First-principles data

Calculations on tetragonal BaSrTi2O6(110) [perovskite (100)]/tetragonal XeF2(101) with r2SCAN+rVV10 yield a separation work of 0.72 J/m², a smallest cross-interface atomic separation of 2.12 angstrom and an interfacial dipole shift of 0.80 eV.
With r2SCAN+rVV10 with HSE06 band edges, we obtain for 1L TiS3 on a Ti(10-11) electrode (remark: the sheet didn't stay whole; this method failed a lab check: a barrier's change between two contacts, against spectra) an n-type barrier height of 0.022 eV and a p-type barrier height of 1.094 eV.
Calculations on nitrogen impurity on the C site at the 4H-SiC(0001)/Ti3SiC2(0001) interface (sheet concentration of 3.05×10¹⁴ atoms/cm²) with HSE (remark: the reference site may not be converged; an idealized interface; the same calculation in r2SCAN failed its lab check on Si and Ge) yield a dopant segregation energy, 4H-SiC bulk to interface of -1.99 eV, an E_seg (relative to bulk Ti3SiC2) of -0.07 eV and an impurity partitioning energy in Ti3SiC2 with respect to bulk 4H-SiC of -1.92 eV.
Calculations on TiSi on Si(111), with segregated Se with r²SCAN yield an areal energy density of the interface of 1.16 J/m².
Calculations on hexagonal Pd2Si(11-21)/cubic ThSe(100) with r2SCAN+rVV10 yield a separation work of 1.87 J/m², a smallest cross-interface atomic separation of 2.74 angstrom and a contact potential difference (CPD) of 2.38 eV.
With HSE, we obtain for Pd(001) contact on GaN(0001) with Ga replaced by Si at the interface (sheet concentration of 1.42×10¹⁴ atoms/cm²) (remark: a lone dopant may differ; an idealized interface; the same calculation in r2SCAN failed its lab check on Si and Ge) an E_rel (Ga site, GaN interior, main interface site = 0) of 1.47 eV and an energy relative to the main interface site (Ga site, third atomic layer of GaN) of 0.00 eV.
Calculations on the Ta2Ni/ZnS(110) contact with r²SCAN yield an areal energy density of the interface of 0.59 J/m².
Calculations on Pb(111)/ZrO2(111) (baddeleyite structure) with r2SCAN+rVV10 (remark: this method failed a lab check: a work of adhesion's change between two substrates) yield an ideal work of separation (W_sep) of 0.43 J/m², an adhesion work (no more than twice the surface energy of the metal) of 0.43 J/m² and a wetting angle of 95 degrees.
With r2SCAN+rVV10, we obtain for hexagonal YSi2(11-20)/cubic AlAs(110) (remark: this method failed a lab check: work of separation) a separation work of 0.66 J/m².
With r2SCAN+rVV10, we obtain for hexagonal YB2(10-11)/tetragonal WB(001) a separation work of 3.30 J/m², a smallest cross-interface atomic separation of 1.76 angstrom and a contact potential difference (CPD) of -1.35 eV.
Calculations on hexagonal Ru(0001) on rhombohedral PrAlO3(0001) with r2SCAN+rVV10 with HSE06 band edges (remark: this method failed a lab check: a barrier's change between two metals on one substrate; 4f levels left out) yield an n-type barrier height of 1.70 eV and a p-type barrier height of 3.74 eV.
With r²SCAN, we obtain for crystalline Hf3TiN4 on amorphous HfO2 with 7 O/nm² between them (remark: a learned potential made the glass; this method failed its lab check) an effective work function (EWF) of 4.467 eV.
Calculations on the Pt2Si/Si(100) contact, with F segregated at the interface with r²SCAN yield an areal energy density of the interface of -0.10 J/m².
With r2SCAN with HSE06 band edges, we obtain for the LaIr2/Ge(100) contact (remark: this method failed its lab check) an n-type barrier height of 0.36 eV and a p-type barrier height of 0.30 eV.
Calculations on the PdAs2/Si(100) contact with r2SCAN with HSE06 band edges (remark: this method failed its lab check) yield an n-type barrier height of 0.64 eV and a p-type barrier height of 0.47 eV.
With r²SCAN, we obtain for the Sc3Si5/GaP(100) contact an areal energy density of the interface of 0.10 J/m².